At the PBEsol level, Ca3CrO6 in R3 shows an onset of strong absorption (10 per μm) of 1.230 eV, a reflectance at 589 nm of 36.24 %, a refractive index at 589 nm of 2.281, an extinction coefficient at 589 nm of 1.883, a refractive index at 193 nm of 2.684 and an extinction coefficient at 193 nm of 0.650.
According to BEEF-vdW, ordered TiCl1.5Br1.5 in Amm2 has an onset of strong absorption (10 per μm) of 0.972 eV, a reflectance at 589 nm of 13.01 %, a refractive index at 589 nm of 2.092, an extinction coefficient at 589 nm of 0.244, a refractive index at 193 nm of 1.512 and an extinction coefficient at 193 nm of 0.971.
According to HSE06+D3(BJ), ZrS2O6 in P-3m1 has an onset of strong absorption (10 per μm) of 5.843 eV, a reflectance at 589 nm of 8.578 %, a refractive index at 589 nm of 1.828, an extinction coefficient at 589 nm of 0.000, a refractive index at 193 nm of 2.404 and an extinction coefficient at 193 nm of 0.793.
According to r2SCANh, Ag3P11 in Cm (-2% biaxial strain in the (100) plane) has an onset of strong absorption (10 per μm) of 2.361 eV, a reflectance at 589 nm of 34.79 %, a refractive index at 589 nm of 3.866, an extinction coefficient at 589 nm of 0.189, a refractive index at 193 nm of 1.947 and an extinction coefficient at 193 nm of 2.391.
At the HSE06 level, Sn3Pb5O8 in I4mm (remark: doubtful) shows an onset of strong absorption (10 per μm) of 3.313 eV.
According to mBJ, cubic SnTe (+1% uniaxial strain along [111]) has an onset of strong absorption (10 per μm) of 0.822 eV, a reflectance at 589 nm of 72.81 %, a refractive index at 589 nm of 3.049, an extinction coefficient at 589 nm of 5.334, a refractive index at 193 nm of 1.515 and an extinction coefficient at 193 nm of 1.702. As measured, unstrained SnTe (Fm-3m) has a refractive index of 6.5 (at 1000 nm, 298 K).
According to DD-r2SCANH, YMoN3 in Ama2 has an onset of strong absorption (10 per μm) of 2.928 eV, a reflectance at 589 nm of 24.55 %, a refractive index at 589 nm of 2.965, an extinction coefficient at 589 nm of 0.000, a refractive index at 193 nm of 2.446 and an extinction coefficient at 193 nm of 1.731.
At the SOGGA11-X level, ordered Y3Sc0.5Al0.5N4 in P2/m shows an onset of strong absorption (10 per μm) of 3.555 eV, a reflectance at 589 nm of 19.82 %, a refractive index at 589 nm of 2.605, an extinction coefficient at 589 nm of 0.000, a refractive index at 193 nm of 2.422 and an extinction coefficient at 193 nm of 1.024.
At the mBJ level, BaAgPS4 in I-4 shows an onset of strong absorption (10 per μm) of 4.163 eV, a reflectance at 589 nm of 12.09 %, a refractive index at 589 nm of 2.066, an extinction coefficient at 589 nm of 0.000, a refractive index at 193 nm of 1.986 and an extinction coefficient at 193 nm of 1.099.
At the PBEsol level, SiC2N4 in Pn-3m (+2.4% biaxial strain in the (111) plane) shows an onset of strong absorption (10 per μm) of 4.312 eV, a reflectance at 589 nm of 8.164 %, a refractive index at 589 nm of 1.800, an extinction coefficient at 589 nm of 0.000, a refractive index at 193 nm of 1.212 and an extinction coefficient at 193 nm of 1.181.
At the r²SCAN level, Mg3OSe2 in Immm shows an onset of strong absorption (10 per μm) of 4.290 eV, a reflectance at 589 nm of 17.52 %, a refractive index at 589 nm of 2.440, an extinction coefficient at 589 nm of 0.011, a refractive index at 193 nm of 2.932 and an extinction coefficient at 193 nm of 1.742.
According to PBEsol, LuZrNO2 in Imma has an onset of strong absorption (10 per μm) of 2.617 eV, a reflectance at 589 nm of 25.58 %, a refractive index at 589 nm of 3.037, an extinction coefficient at 589 nm of 0.158, a refractive index at 193 nm of 2.344 and an extinction coefficient at 193 nm of 1.236.
At the mBJ level, SnCd3S4 in Pm shows an onset of strong absorption (10 per μm) of 2.874 eV, a reflectance at 589 nm of 20.52 %, a refractive index at 589 nm of 2.656, an extinction coefficient at 589 nm of 0.035, a refractive index at 193 nm of 1.913 and an extinction coefficient at 193 nm of 1.496.
At the MS0 level, NaScW2O8 in P-3m1 shows an onset of strong absorption (10 per μm) of 4.816 eV, a reflectance at 589 nm of 10.86 %, a refractive index at 589 nm of 1.983, an extinction coefficient at 589 nm of 0.000, a refractive index at 193 nm of 1.817 and an extinction coefficient at 193 nm of 1.164.
According to PBEsol, PbGe3Te4 in R3m (at 3 GPa) has an onset of strong absorption (10 per μm) of 0.760 eV, a reflectance at 589 nm of 73.33 %, a refractive index at 589 nm of 4.002, an extinction coefficient at 589 nm of 5.917, a refractive index at 193 nm of 1.129 and an extinction coefficient at 193 nm of 1.921.
At the HSE06 level, chalcopyrite AgAlSe2 in I-42d (+1% uniaxial strain along [001], other dimensions held) shows an onset of strong absorption (10 per μm) of 3.818 eV, a reflectance at 589 nm of 18.50 %, a refractive index at 589 nm of 2.510, an extinction coefficient at 589 nm of 0.001, a refractive index at 193 nm of 2.379 and an extinction coefficient at 193 nm of 1.619. When unstrained AgAlSe2 (chalcopyrite, I-42d) is measured, the refractive index is 2.47.
At the rev-vdW-DF2 level, CuS2TaO7 in Cmcm shows an onset of strong absorption (10 per μm) of 3.900 eV, a reflectance at 589 nm of 14.83 %, a refractive index at 589 nm of 2.223, an extinction coefficient at 589 nm of 0.228, a refractive index at 193 nm of 1.805 and an extinction coefficient at 193 nm of 0.918.
According to PBEsol, CdN4H8Cl2 in C2/m has an onset of strong absorption (10 per μm) of 5.102 eV, a reflectance at 589 nm of 9.253 %, a refractive index at 589 nm of 1.874, an extinction coefficient at 589 nm of 0.000, a refractive index at 193 nm of 2.246 and an extinction coefficient at 193 nm of 0.727.
At the rev-vdW-DF2 level, ordered HgSe0.75S0.25 in P-1 shows an onset of strong absorption (10 per μm) of 1.949 eV, a refractive index at 589 nm of 4.269, an extinction coefficient at 589 nm of 0.748, a refractive index at 193 nm of 0.974 and an extinction coefficient at 193 nm of 1.717.
At the r²SCAN level, Cs2TlCl5 in I4mm shows an onset of strong absorption (10 per μm) of 3.251 eV, a reflectance at 589 nm of 8.631 %, a refractive index at 589 nm of 1.832, an extinction coefficient at 589 nm of 0.000, a refractive index at 193 nm of 1.783 and an extinction coefficient at 193 nm of 0.043.
At the HSE06 level, BaP3 in P21/c shows an onset of strong absorption (10 per μm) of 2.493 eV, a reflectance at 589 nm of 30.35 %, a refractive index at 589 nm of 3.453, an extinction coefficient at 589 nm of 0.002, a refractive index at 193 nm of 2.078 and an extinction coefficient at 193 nm of 2.014.
According to HSE06+D3, HfPtSSe3 in Cm has an onset of strong absorption (10 per μm) of 1.905 eV, a reflectance at 589 nm of 37.59 %, a refractive index at 589 nm of 3.933, an extinction coefficient at 589 nm of 0.934, a refractive index at 193 nm of 2.343 and an extinction coefficient at 193 nm of 1.570.
According to LAK, PbGeAs2 in I-42d (remark: doubtful: it relaxed to a cell whose proportions differ from the given one's by over 8%) has an onset of strong absorption (10 per μm) of 1.081 eV, a reflectance at 589 nm of 47.78 %, a refractive index at 589 nm of 3.809, an extinction coefficient at 589 nm of 2.460, a refractive index at 193 nm of 0.932 and an extinction coefficient at 193 nm of 2.105.
According to LC-ωPBE, Si in P42/mnm has an onset of strong absorption (10 per μm) of 6.787 eV, a reflectance at 589 nm of 17.51 %, a refractive index at 589 nm of 2.439, an extinction coefficient at 589 nm of 0.000, a refractive index at 193 nm of 3.378 and an extinction coefficient at 193 nm of 0.003. Experiment gives Si (Fd-3m) a refractive index of 3.42 (at 4000 nm).
According to TASK, CaHF in Pmmn has an onset of strong absorption (10 per μm) of 6.004 eV, a reflectance at 589 nm of 4.762 %, a refractive index at 589 nm of 1.558, an extinction coefficient at 589 nm of 0.000, a refractive index at 193 nm of 2.068 and an extinction coefficient at 193 nm of 0.426.
At the evGW@r2SCAN level, CaAg2S2 in P-3m1 (at 10 GPa) shows an onset of strong absorption (10 per μm) of 3.932 eV, a reflectance at 589 nm of 20.64 %, a refractive index at 589 nm of 2.666, an extinction coefficient at 589 nm of 0.001, a refractive index at 193 nm of 2.653 and an extinction coefficient at 193 nm of 1.669.
At the PBEsol level, K2TlPO4 in Imm2 shows an onset of strong absorption (10 per μm) of 4.052 eV, a reflectance at 589 nm of 10.09 %, a refractive index at 589 nm of 1.931, an extinction coefficient at 589 nm of 0.000, a refractive index at 193 nm of 1.754 and an extinction coefficient at 193 nm of 1.241.
At the HSE06 level, Rb2AgBiF6 in Fm-3m shows an onset of strong absorption (10 per μm) of 4.897 eV, a reflectance at 589 nm of 4.684 %, a refractive index at 589 nm of 1.552, an extinction coefficient at 589 nm of 0.000, a refractive index at 193 nm of 1.559 and an extinction coefficient at 193 nm of 0.668.
According to WC, PbTe in P63/mmc (+2% uniaxial strain along [0001]) has an onset of strong absorption (10 per μm) of 1.393 eV, a reflectance at 589 nm of 62.63 %, a refractive index at 589 nm of 4.725, an extinction coefficient at 589 nm of 4.219, a refractive index at 193 nm of 0.546 and an extinction coefficient at 193 nm of 1.704. Experimentally, unstrained PbTe (rock salt, Fm-3m) has a refractive index of 5.7 (300 K).
At the mTASK level, ZnTe in P42/mnm (+4.5% shear strain between [110] and [001]) shows an onset of strong absorption (10 per μm) of 3.515 eV, a reflectance at 589 nm of 19.64 %, a refractive index at 589 nm of 2.592, an extinction coefficient at 589 nm of 0.000, a refractive index at 193 nm of 2.402 and an extinction coefficient at 193 nm of 1.620. Measurements on unstrained ZnTe (zincblende, F-43m) find a refractive index of 3.06 (single crystal, at 589 nm, 298 K).
According to HSE06, LuHfNO2 in Imma has an onset of strong absorption (10 per μm) of 3.912 eV, a reflectance at 589 nm of 18.03 %, a refractive index at 589 nm of 2.475, an extinction coefficient at 589 nm of 0.036, a refractive index at 193 nm of 2.631 and an extinction coefficient at 193 nm of 1.530.
At the PBEsol level, Ba2CuInO3S in P4/nmm shows an onset of strong absorption (10 per μm) of 2.570 eV, a reflectance at 589 nm of 21.40 %, a refractive index at 589 nm of 2.695, an extinction coefficient at 589 nm of 0.251, a refractive index at 193 nm of 2.587 and an extinction coefficient at 193 nm of 1.668.